{"compound": "Ba3LaO4", "space_group": "#12", "system": "biaxial ε∥ = -1.5%, (001) plane", "method": "HISS", "computed energy gap [eV]": 0.00}
{"compound": "Ba2InTaO6", "space_group": "#225", "method": "DD-r²SCANH", "computed direct gap Eg,dir [eV]": 6.896}